Calculated properties

PBE predicts that TiNbRu₄Al₂ [#166] has a density of states within about 0.2 eV of the Fermi level of 0.550 states/eV per atom.
LDA gives the (100) surface of Ni2GeSi [Pmn21] (5.1 Å film) a density of states within about 0.2 eV of the Fermi level of 0.437 states/eV per atom.
LDA predicts that α-titanium(0001) surface (9.3 Å thick) has a density of states within about 0.2 eV of the Fermi level of 1.753 states/eV per atom.
PBE gives ZrTiN₂(101̄0) surface [#166] (3.6 Å thick) a density of states within about 0.2 eV of the Fermi level of 0.712 states/eV per atom.
r2SCAN predicts that a (100) film of MnAlGe (about 10 Å thick, with Cr for the outermost Mn) has a density of states within about 0.2 eV of the Fermi level of 0.520 states/eV per atom, a spin polarisation near the Fermi level of 11.13 % and a largest spin moment on one atom of 3.295 μB.
PBEsol gives a (110)-oriented film of CoFe (slab thickness of about 10 Å) a density of states within about 0.2 eV of the Fermi level of 0.648 states/eV per atom, a spin polarisation near the Fermi level of -52.69 % and a largest spin moment on one atom of 2.824 μB.
LDA predicts that a freestanding sheet of Sr₂CuO₂I₂ [#139] (1 ML) (remark: doubtful) has a density of states within about 0.2 eV of the Fermi level of 0.173 states/eV per atom.
PBEsol gives a (100)-oriented film of TiSi (titanium monosilicide) (around 7 angstroms thick, outermost titanium swapped out for zirconium) a density of states within about 0.2 eV of the Fermi level of 0.534 states/eV per atom.